DFT results

Calculations on the reaction Hf(NMe2)4 → HfC8H24N4(H)* (in which the surface's O-H bond parts, with what it took from the surface in brackets; Hf(NMe2)4 = tetrakis(dimethylamido)hafnium) at a full inhibitor layer of ethanol (bound by EtOH + OH* → C2H5O* + H2O; 5.9 per nm²) on amorphous HfO2 surface with an OH density of 6.7 nm⁻² (1.19 nm² cell) with r²SCAN+rVV10 (remark: one patch of a glass that a learned potential made) yield a Bader partial charge on the reacting O atom in the transition-state structure of -1.31 e, a Bader partial charge on the reacting H atom in the transition-state structure of 0.56 e and a Bader partial charge on the reacting N atom in the transition-state structure of -1.16 e.
Calculations on the reaction O-H* + MoO2Br2 → O-MoO2Br* + HBr at a full inhibitor layer of (dimethylamino)trimethylsilane (bound by SiMe3(NMe2) + H* → SiC3H9* + C2H7N; 2.7 per nm²), less one molecule per cell, on amorphous Al2O3 with 7.2 OH per nm² (1.11 nm² cell) with r²SCAN+rVV10 (remark: one patch of a glass that a learned potential made; the slab has a lower form) yield a Bader partial charge on the reacting O atom in the transition-state structure of -1.25 e, a Bader partial charge on the reacting H atom in the transition-state structure of 0.47 e, a Bader partial charge on the reacting Mo atom in the transition-state structure of 2.51 e and a Bader partial charge on the reacting Br atom in the transition-state structure of -0.57 e.
With r²SCAN+rVV10, we obtain for the reaction Ru(tmm)(CO)3 → Ru(tmm)(CO)2* + CO (Ru(tmm)(CO)3 = tricarbonyl(trimethylenemethane)ruthenium) at a full inhibitor layer of (tert-butyl)(dimethylamino)dimethylsilane (bound by SiMe2(tBu)(NMe2) + H* → SiC6H15* + C2H7N; 2.1 per nm²), less one molecule per cell, on amorphous SiO2 surface with an OH density of 4.1 nm⁻² (1.45 nm² cell) (remark: one patch of a glass that a learned potential made; the slab has a lower form) a Bader partial charge on the reacting O atom in the transition-state structure of -1.47 e, a Bader partial charge on the reacting Ru atom in the transition-state structure of 0.86 e and a Bader partial charge on the reacting C atom in the transition-state structure of 1.15 e.